Computed values

crystal & method & minimum distance across the interface d$_{min}$ [angstrom] & interface dipole barrier [eV] \\
\hline
Rh(100) [Fm$\bar{3}$m]/Cu$_{2}$CdGeTe$_{4}$(001) [I$\bar{4}$2m] & r2SCAN+rVV10 & 2.55 & 0.465 \\
Al(100) [Fm$\bar{3}$m]/RuS$_{2}$(100) [Pa$\bar{3}$] & r2SCAN+rVV10 & 2.27 & -0.165 \\